Simulation summary

Formula; Space group; System; Theory; Remark; Result
rock-salt AlAs; Fm-3m; (001) surface, 10.5 Å film; MS2; -; D(E) averaged from about 0.2 eV below to about 0.2 eV above EF 0.357 states/eV per atom
rhombohedral Ge2SSe3Sn2; R3m; neutral tin antisite on the sulfur site (Sn_S), 32 atoms per supercell, pure elements as reference; LDA; doubtful: it includes the strain energy of another functional's geometry; E_form 2.2 eV
orthorhombic Co6Fe4MnNi5; Fmmm; -; PBE; -; "D(E) averaged from about 0.4 eV below to about 0.4 eV above EF 1.008 states/eV per atom; electron spin polarization in an energy window around EF -40.34 %; largest atomic spin magnetic moment 2.777 Bohr magnetons"
monoclinic CGeSn2; Cm; substitutional aluminum impurity at the tin site (Al_Sn) (next to 1 C), 1-in-18 replacement; revPBE+D3(BJ); -; D(E) averaged from about 0.4 eV below to about 0.4 eV above EF 0.111 states/eV per atom
Sn3Si3N8; P-6; C substituting for N (next to 3 Si), 1 in 16; r2SCAN; -; "unit-cell edge length a 8.285 Å; lattice constant c 3.144 Å; average nearest-neighbor distance at the 3-coordinate dopant site 1.835 Å; lattice volume change on a per-atom basis 1.655 %"
HfSSe; -; neutral vacancy on the hafnium sublattice (V_Hf) (next to 1 S and 5 Se) in a sheet, supercell size: 27 atoms; PBE; doubtful; CBM depth below vacuum 4.9 eV
PdMg3; Pm-3m; (111) surface, 9.6 Å film; PBE; doubtful: it includes the strain energy of another functional's geometry; surface energy σ 0.8 J m⁻²
trigonal AlGaIn2Te4; P3m1; substitutional silicon impurity at the aluminum site (Si_Al), 1-in-4 replacement; r2SCAN+D3(BJ); -; "unit-cell edge length a 4.195 Å; lattice constant c 17.53 Å; average nearest-neighbor distance at the 4-coordinate dopant site 2.647 Å; lattice volume change on a per-atom basis -0.262 %"
HfSi; P63/mmc; (11-20) surface, 7.5 Å film; PET-OMAD-S (machine-learned potential); -; surface energy σ 1.8 J m⁻²
InN2Sc; -; slab model of the (11-20) surface, film thickness ~7 Å; HSE06; -; computed VBM–CBM gap 2.3 eV
tetragonal AgSrZn2(110) surface; P4/mmm; slab thickness = 4.9 Å; r2SCAN; -; WF 3.0 eV
BaSrHf6O12; R3m; -; MACE-MPA-0 (machine-learned potential); -; formation energy -3.0 eV atom⁻¹
rhombohedral CdCrTe2(010) surface; R3m; slab thickness = 4.5 Å; PBEsol; -; net spin moment 1.0 μB per atom
rhombohedral Br2Pb; R-3m; 2D slab, 5L; rVV10; -; CBM depth below vacuum 4.6 eV
rhombohedral Ge3N8Si3; R3; substitutional boron impurity at the silicon site (B_Si), 1-in-6 replacement; LDA; -; "computed largest spacing between adjacent energy levels near the Fermi level 2.955 eV; computed occupied-unoccupied gap 0.000 eV"
OSn; -; 2D slab; PBE+D3; -; CBM depth below vacuum 2.3 eV
cubic BeCuIrLi; F-43m; -; PBEsol; doubtful; D(E) averaged from about 0.2 eV below to about 0.2 eV above EF 0.222 states/eV per atom
cubic CSi7; P-43m; neutral vacancy on the carbon sublattice (V_C), supercell size: 32 atoms; optB88-vdW; -; D(E) averaged from about 0.4 eV below to about 0.4 eV above EF 0.252 states/eV per atom
Zr2IrAuSn2; R3m; (11-20) surface, 4.5 Å film; PBE; -; ionization potential (IP) 4.1 eV
orthorhombic HfPtSi(110) surface; Pnma; slab thickness = 6.7 Å; PBE; -; WF 4.2 eV
Sn2SSeTe2; P3m1; Bi substituting for Te (site 2 of 2), 25% Bi; PBE+D3(BJ); -; D(E) averaged from about 0.4 eV below to about 0.4 eV above EF 0.404 states/eV per atom
MoS2; -; neutral vacancy on the molybdenum sublattice (V_Mo) in a sheet, biaxial ε∥ = +1.2%, cell size 36 atoms, S-rich chemical potentials; revTPSS; doubtful: it includes the strain energy of another functional's geometry; E_form 4.8 eV
tetragonal Ba3O5Si; I4/mcm; -; PBEsol; -; "average ε∞ 3.895; long-wavelength index of refraction (isotropic average) 1.974; ne − no -0.015"
hexagonal Ba2H3NO6; P-62m; -; PBE+D3; -; formation energy -1.7 eV atom⁻¹
orthorhombic CoNi3Si8; Pmmm; neutral cobalt antisite on the silicon site (Co_Si) (next to 4 Ni), 24 atoms per supercell, pure elements as reference; SCAN; doubtful: it includes the strain energy of another functional's geometry; E_form 0.8 eV
rhombohedral AlAs5Ga2In2; R3m; -; PBE; -; "unit-cell edge length a 4.183 Å; lattice constant c 51.41 Å; ρ_calc 4.928 g/cc; mean nearest-neighbor separation 2.531 Å; shortest nearest-neighbor distance 2.471 Å"
trigonal AlLu2O9Y3; P31m; -; PBE; -; CBM effective mass 0.44 m₀
W2MoS5Se; Cm; sheet, 2 layers; LDA; doubtful; CBM depth below vacuum 4.6 eV
C40 Si2Ta(0001) surface; -; slab thickness = 6.6 Å; PBE; -; D(E) averaged from about 0.2 eV below to about 0.2 eV above EF 0.836 states/eV per atom
tetragonal O6Sr2TiZr; I4/m; -; PBE; -; "unit-cell edge length a 5.681 Å; lattice constant c 8.154 Å; ρ_calc 5.178 g/cc; mean nearest-neighbor separation 2.122 Å; mean interatomic distance between strontium and its 12 nearest neighbouring atoms 2.863 Å"
hexagonal BaSi2; P6/mmm; neutral silicon self-interstitial (Si_i), supercell size: 36 atoms; PBE; -; D(E) averaged from about 0.4 eV below to about 0.4 eV above EF 0.518 states/eV per atom
C16 FeZr2(101) surface; -; slab thickness = 8.3 Å; LDA; -; WF 4.0 eV